Compound  Space group  Method  Cell volume per atom [Å3/atom]
monoclinic Al2Ga2STe5  Cm  GGA-PBEsol  29.3
rhombohedral Ge3PbC6  R3m  rev-vdW-DF2  12.1
trigonal Ir5Ni2Ge4  P3m1  GGA-PBEsol  14.3
orthorhombic In3Ga3PSb5  Pmm2  GGA-PBEsol  23.7